formula, symmetry, theory, result
orthorhombic PdIrSr, Imma, DFT (LDA), density of states within about 0.2 eV of the Fermi level 0.599 states/eV per atom
TiAl3-type Pd3V, -, DFT (LDA), density of states within about 0.2 eV of the Fermi level 0.919 states/eV per atom; mean Fermi velocity 2.722 10⁵ m/s; largest spin moment on one atom 0.002 μB